First-principles data

r²SCAN+rVV10 gives Nb2WTe6 in C2/m, monoclinic a nearest neighbours (Nb–Te) of 2.65 Å and a nearest neighbours (W–Te) of 2.80 Å.

DFT-r2SCAN gives Y5Cu2Au3Al15 in I4mm, tetragonal a nearest neighbours (Cu–Al) of 2.33 Å, a nearest neighbours (Au–Al) of 2.45 Å and a nearest neighbours (Y–Al) of 3.09 Å.

DFT-r2SCAN predicts that TlCdO(AsO4) in C2/c has a nearest neighbours (As–O) of 1.69 Å, a nearest neighbours (Tl–O) of 2.06 Å and a nearest neighbours (Cd–O) of 2.12 Å.

DFT-r2SCAN gives Lu2FeB6 in Pbam a nearest neighbours (B–B) of 1.68 Å, a nearest neighbours (Fe–B) of 2.24 Å and a nearest neighbours (Lu–B) of 2.49 Å.